| Crystal | System | Method | Remark | Result |
|---|---|---|---|---|
| ligand-exchange pathway from WH₂(O)F₂ + BH₃ to WH₃(O)F + BH₂F in the gas phase | - | transition-state theory with Eckart tunneling on ωB97M-V//ωB97X-D3(BJ) | not checked against measurements; in ωB97M-V at 300 °C it's limited by collisions, so only an upper bound; overstated, as the saddle lies below the reactants | log10 of the per-collision reaction probability at 100 °C in the high-pressure limit 0.0; log10 of the per-collision reaction probability at 200 °C in the high-pressure limit 0.0; log10 of the per-collision reaction probability at 300 °C in the high-pressure limit 0.0; log10 of the per-collision reaction probability at 400 °C in the high-pressure limit 0.0 |
| gas-phase reaction Hf(MeCp)2(CH3)2 + cyclo[OSiH2OSiH2] → Hf(OSiH2OSiH2(cyclo[C(CH3)CHCHCHCH]))(MeCp)(CH3)2 | second reactant: a molecular model of a siloxane ring of two Si; surface modeled: silica | transition-state theory with Eckart tunneling on ωB97M-V//ωB97X-D3(BJ) | not checked against measurements; part of the path wasn't followed, so the barrier may be higher | log10 of the per-collision reaction probability at 100 °C in the high-pressure limit -17.4; log10 of the per-collision reaction probability at 200 °C in the high-pressure limit -15.0; log10 of the per-collision reaction probability at 300 °C in the high-pressure limit -13.4; log10 of the per-collision reaction probability at 400 °C in the high-pressure limit -12.2 |
| the gas-phase abstraction Ir(EtCp)(CO)2 + CH3 → Ir(cyclo[C(CHCH3)CHCHCHCH])(CO)2 + CH4 | - | transition-state theory with Eckart tunneling on ωB97M-V//ωB97X-D3(BJ) | not checked against measurements | log10 of the per-collision reaction probability at 100 °C in the high-pressure limit -8.8; log10 of the per-collision reaction probability at 200 °C in the high-pressure limit -8.0; log10 of the per-collision reaction probability at 300 °C in the high-pressure limit -7.4; log10 of the per-collision reaction probability at 400 °C in the high-pressure limit -6.9 |
| reaction of TiBr₃F with HF to form TiBr₂F₂ and HBr in the gas phase | - | transition-state theory with Eckart tunneling on ωB97M-V//ωB97X-D3(BJ) | this method missed its lab check on rates | log10 of the per-collision reaction probability at 100 °C in the high-pressure limit -8.3; log10 of the per-collision reaction probability at 200 °C in the high-pressure limit -7.4; log10 of the per-collision reaction probability at 300 °C in the high-pressure limit -6.8; log10 of the per-collision reaction probability at 400 °C in the high-pressure limit -6.3 |
| the gas-phase ligand exchange WF6 + Ga(CH3)3 → W(CH3)F5 + Ga(CH3)2F | - | transition-state theory with Eckart tunneling on ωB97M-V//ωB97X-D3(BJ) (ωB97X-V for some structures) | not checked against measurements | log10 of the per-collision reaction probability at 100 °C in the high-pressure limit -13.3; log10 of the per-collision reaction probability at 200 °C in the high-pressure limit -11.6; log10 of the per-collision reaction probability at 300 °C in the high-pressure limit -10.5; log10 of the per-collision reaction probability at 400 °C in the high-pressure limit -9.7 |
| reaction of Si(OCH₃)₄ with HI to form SiI(OCH₃)₃ and CH₃OH in the gas phase | - | transition-state theory with Eckart tunneling on ωB97M-V//ωB97X-D3(BJ) | this method missed its lab check on rates | log10 of the per-collision reaction probability at 100 °C in the high-pressure limit -16.2; log10 of the per-collision reaction probability at 200 °C in the high-pressure limit -13.7; log10 of the per-collision reaction probability at 300 °C in the high-pressure limit -12.1; log10 of the per-collision reaction probability at 400 °C in the high-pressure limit -10.9 |
| gas-phase ligand exchange Pt(acac)2 + AlI3 → Pt(acac)I + Al(acac)I2 | acac: acetylacetonate | transition-state theory with Eckart tunneling on ωB97M-V//ωB97X-D3(BJ) | not checked against measurements; a far lower saddle may exist; overstated, as the saddle lies below the reactants; the pair may be trapped as a complex; another path may be far faster | log10 of the per-collision reaction probability at 100 °C in the high-pressure limit -5.4; log10 of the per-collision reaction probability at 200 °C in the high-pressure limit -5.7; log10 of the per-collision reaction probability at 300 °C in the high-pressure limit -5.8; log10 of the per-collision reaction probability at 400 °C in the high-pressure limit -5.9 |
| reaction of Sn(CH₃O)Cl₃ with CH₃OH to form Sn(CH₃O)₂Cl₂ and HCl in the gas phase | - | transition-state theory with Eckart tunneling on ωB97M-V//ωB97X-D3(BJ) | this method missed its lab check on rates | log10 of the per-collision reaction probability at 100 °C in the high-pressure limit -11.5; log10 of the per-collision reaction probability at 200 °C in the high-pressure limit -10.3; log10 of the per-collision reaction probability at 300 °C in the high-pressure limit -9.5; log10 of the per-collision reaction probability at 400 °C in the high-pressure limit -8.9 |
| reaction of B(CH₃)₃ with HBr to form BBr(CH₃)₂ and CH₄ in the gas phase | - | transition-state theory with Eckart tunneling on ωB97M-V//ωB97X-D3(BJ) | this method missed its lab check on rates | log10 of the per-collision reaction probability at 100 °C in the high-pressure limit -14.6; log10 of the per-collision reaction probability at 200 °C in the high-pressure limit -12.4; log10 of the per-collision reaction probability at 300 °C in the high-pressure limit -10.9; log10 of the per-collision reaction probability at 400 °C in the high-pressure limit -9.8 |
| gas-phase oxidative addition Pt(CH3)2(cod) + H2S → PtH(CH3)2(cod)(SH) | cod: 1,5-cyclooctadiene | transition-state theory with Eckart tunneling on ωB97M-V//ωB97X-D3(BJ) | this method missed its lab check on rates; part of the path wasn't followed, so the barrier may be higher; may be far slower at low pressure | log10 of the per-collision reaction probability at 100 °C in the high-pressure limit -17.8; log10 of the per-collision reaction probability at 200 °C in the high-pressure limit -15.0; log10 of the per-collision reaction probability at 300 °C in the high-pressure limit -13.1; log10 of the per-collision reaction probability at 400 °C in the high-pressure limit -11.8 |
| the gas-phase ligand exchange RuOF4 + Zn(C2H5)2 → RuO(C2H5)F3 + Zn(C2H5)F | - | transition-state theory with Eckart tunneling on ωB97M-V//ωB97X-D3(BJ) (ωB97X-V for some structures) | not checked against measurements; a lower saddle may exist; overstated, as the saddle lies below the reactants | log10 of the per-collision reaction probability at 100 °C in the high-pressure limit -4.0; log10 of the per-collision reaction probability at 200 °C in the high-pressure limit -4.3; log10 of the per-collision reaction probability at 300 °C in the high-pressure limit -4.5; log10 of the per-collision reaction probability at 400 °C in the high-pressure limit -4.7 |
| ligand-exchange pathway from HfCl₄ + GeH₄ to HfHCl₃ + GeH₃Cl in the gas phase | - | transition-state theory with Eckart tunneling on ωB97M-V//ωB97X-D3(BJ) | not checked against measurements | log10 of the per-collision reaction probability at 100 °C in the high-pressure limit -23.9; log10 of the per-collision reaction probability at 200 °C in the high-pressure limit -19.6; log10 of the per-collision reaction probability at 300 °C in the high-pressure limit -16.8; log10 of the per-collision reaction probability at 400 °C in the high-pressure limit -14.8 |
| reaction of Ga(CH₃O)(CH₃)₂ with CH₃OH to form Ga(CH₃O)₂(CH₃) and CH₄ in the gas phase | - | transition-state theory with Eckart tunneling on ωB97M-V//ωB97X-D3(BJ) | this method missed its lab check on rates | log10 of the per-collision reaction probability at 100 °C in the high-pressure limit -12.2; log10 of the per-collision reaction probability at 200 °C in the high-pressure limit -10.8; log10 of the per-collision reaction probability at 300 °C in the high-pressure limit -9.9; log10 of the per-collision reaction probability at 400 °C in the high-pressure limit -9.2 |
| vapor-phase oxidative addition (OA) step Ir(CH₂CHCH₂)(CO)₂ + CH₄ → IrH(CH₂CHCH₂)(CH₃)(CO)₂ | - | transition-state theory with Eckart tunneling on ωB97M-V//ωB97X-D3(BJ) | this method missed its lab check on rates; may be far slower at low pressure | log10 of the per-collision reaction probability at 100 °C in the high-pressure limit -21.9; log10 of the per-collision reaction probability at 200 °C in the high-pressure limit -18.1; log10 of the per-collision reaction probability at 300 °C in the high-pressure limit -15.6; log10 of the per-collision reaction probability at 400 °C in the high-pressure limit -13.8 |
| reaction of Co(CH₂CHCH₂)(CO)₃ with HI to form CoI(CO)₃ and CH₃CHCH₂ in the gas phase | - | transition-state theory with Eckart tunneling on ωB97M-V//ωB97X-D3(BJ) | this method missed its lab check on rates; needs a change of spin, so may be far slower; a path in another spin may be far faster | log10 P_rxn (per collision, singlet channel, T = 100 °C, high-pressure limit) -14.0; log10 P_rxn (per collision, singlet channel, T = 200 °C, high-pressure limit) -11.9; log10 P_rxn (per collision, singlet channel, T = 300 °C, high-pressure limit) -10.5; log10 P_rxn (per collision, singlet channel, T = 400 °C, high-pressure limit) -9.5 |
| vapor-phase oxidative addition (OA) step Ir(CH₂CHCH₂)(CO)₂ + CH₃CH₂I → Ir(CH₂CHCH₂)(C₂H₅)I(CO)₂ | - | transition-state theory with Eckart tunneling on ωB97M-V//ωB97X-D3(BJ) | this method missed its lab check on rates; may be far slower at low pressure; backside and radical paths weren't searched | log10 of the per-collision reaction probability at 100 °C in the high-pressure limit -25.5; log10 of the per-collision reaction probability at 200 °C in the high-pressure limit -21.4; log10 of the per-collision reaction probability at 300 °C in the high-pressure limit -18.7; log10 of the per-collision reaction probability at 400 °C in the high-pressure limit -16.7 |